DFT results

CF<sub>2</sub>O(ads) → CFO(ads) + F(ads) on the Ir(100) surface by RPBE//rev-vdW-DF2 (remark: not checked against measurements) → reaction energy at infinite separation of the adsorbed species -0.83 eV